{"formula": "bilayer of WSSe (Se-W-S from the bottom) on MoSSe (S-Mo-Se from the bottom) midway between AbA BaB and AbA CbC stacking", "case": "sites lettered from the bottom, anions in capitals, strained to a common lattice", "xc": "r²SCAN+rVV10", "remark": "not checked against measurements", "total energy relative to the AbA BaB configuration [meV per unit cell]": 23.60, "vdW gap d_vdW (atomic plane to atomic plane) [Å]": 3.443, "change in electrostatic potential from the bottom vacuum to the top vacuum [mV]": 51.6}